Formula & Symmetry & System & Method & Result \\
\hline
TiZr3SeTe7 & Pm & - & SOGGA & density of states within about 0.4 eV of the Fermi energy 0.404 states/eV per atom \\
CaHg3F8 & Pm-3m & - & TPSSh & calculated band gap 2.98 eV \\
TaZrC2 & P-6 & - & HSE06 hybrid DFT & calculated band gap 0.00 eV \\
SrMgZn2Ge2 & P-3m1 & - & PBEsol+SOC & density of states within about 0.2 eV of the Fermi energy 0.179 states/eV per atom \\
HfZr4Ag & P4/mmm & - & r2SCAN meta-GGA & density of states within about 0.2 eV of the Fermi energy 1.058 states/eV per atom \\
Hf3TiN4Br4 & Pm & - & HSE06+D3(BJ) & harmonic average of the effective mass of holes over crystal directions 0.831 mₑ; arithmetic mean of the Voigt and Reuss shear moduli 29.96 GPa; modulus of elasticity (Hill average) 78.05 GPa; maximum phonon frequency at Γ (simulation cell) 744.8 1/cm; energy relative to the composition-weighted average of TiNBr and HfNBr in their R-3m forms 15.61 meV/atom; Poisson's ratio (Hill) 0.303 \\
CdSnZn2Te4 & I-4 & - & HSE06 hybrid DFT & calculated direct band gap 1.837 eV; harmonic average of the effective mass of holes over crystal directions 0.469 mₑ \\
RbN3 & R-3m & on the lattice of KN3 & WC & calculated band gap 4.27 eV \\
AuIrSe2 & R-3m & - & N12 & harmonic average of the effective mass of holes over crystal directions 0.699 mₑ \\
TiPt2O6 & P-31m & - & DFT (PBEsol) & stiffness matrix element C33 223.2 GPa; stiffness matrix element C44 151.6 GPa; Poisson's ratio (Hill) 0.296; aggregate compressional wave velocity V_P 6.308 km s⁻¹; transverse acoustic velocity v_T in polycrystalline form 3.394 km s⁻¹; θ_D from the mean sound velocity 515.8 K \\
CdCN2 (cadmium carbodiimide) & R-3m & [11-20]–[1-100] shear strain: +1.2% & HSE06 hybrid DFT & calculated band gap 3.63 eV \\
YCl (yttrium monochloride) & R-3m & - & DFT (PBEsol) & V/N 28.7 Å3/atom \\
Ge2Si5C & Pmm2 & - & r2SCAN meta-GGA & lowest zone-center optical phonon frequency (negative if imaginary) 102.8 1/cm \\
γ'-MoC & P63/mmc & at 8 GPa & r2SCAN+SOC & density of states within about 0.2 eV of the Fermi energy 0.325 states/eV per atom \\
Ti2CuGe & P4/mmm & - & r2SCAN meta-GGA & V/N 14.7 Å3/atom \\
NiIn2 & Fm-3m & (001)-plane biaxial strain: +2%, cell clamped out of plane & WC & density of states within about 0.2 eV of the Fermi energy 0.473 states/eV per atom; average Fermi velocity 9.115 10⁵ m/s; strain energy 10.66 meV/atom; average of the two in-plane principal stresses (tension taken as positive) 4.044 GPa \\